Calculated properties

- GeSb2Se2Te2, sheet, +0.75% biaxial strain in its plane: RPBE (remark: doubtful) VBM depth below vacuum 5.7 eV
- PdNi (space group P-3m1, #164): SevenNet-l3i5 (machine-learned potential) V/N 14 Å³/atom
- ordered Sc0.8In0.2N (space group R-3m, #166), biaxial ε_∥ = +3%, (0001) plane: DFT-LDA conduction-band effective mass 0.40 m_0
- Nb3VO8 (space group P2/m, #10), biaxial ε_∥ = -1.5%, (001) plane: DFT (PBE) longest V bond length in the first coordination shell 2.005 Å, out-of-plane strain ε_⊥ for the (001) orientation 1.770 %
- SnSi3C2Ge2 (space group Cm, #8), biaxial ε_∥ = -0.5%, (010) plane: DFT (PBE) length of lattice vector a 16.23 Å, length of lattice vector b 3.062 Å, c-axis lattice parameter 5.277 Å, density ρ 4.745 g/cc, avg. NN distance r_NN 2.084 Å, minimum distance from Ge to its nearest neighbors 2.486 Å
- Ba2Pd4PAs3 (space group P4mm, #99), biaxial ε_∥ = -1%, (110) plane: PET-OMat-S (machine-learned potential) V/N 22 Å³/atom
- simple cubic Sn, relaxed from R-3m: SevenNet-l3i5 (machine-learned potential) relative energy E_rel (reference: Pm-3m structure) 0.00 meV/atom
- hcp Cu (space group P63/mmc, #194): DFT (PBE) N(E) within ~0.2 eV of E_F 0.328 states/eV per atom, average electron speed at the Fermi level 10.10 10⁵ m/s
- BaBi2HfO6 (space group R32, #155): DFT (PBEsol) density ρ 8.337 g/cc, avg. NN distance r_NN 2.145 Å, length of lattice vector a 6.166 Å, c-axis lattice parameter 15.06 Å, mean bond length between the Bi site and its 6 nearest neighbours 2.352 Å
- NbN (space group Fm-3m, #225): WC N(E) within ~0.2 eV of E_F 0.441 states/eV per atom, average electron speed at the Fermi level 8.713 10⁵ m/s
- ordered SnS1.75Se0.25 (space group Pm, #6), [100] axis strained uniaxially by +1.5%: PBE+D3(BJ) length of lattice vector a 6.481 Å, length of lattice vector b 3.677 Å, c-axis lattice parameter 11.63 Å, density ρ 4.663 g/cc, avg. NN distance r_NN 2.595 Å, minimum distance from Sn to its nearest neighbors 2.584 Å
- TiO2 (space group Fm-3m, #225), constrained to the ZrO2 lattice: DFT (PBE) calculated direct band gap 1.416 eV; vs observed: unstrained TiO2 (anatase, I41/amd): smallest direct gap 3.5 eV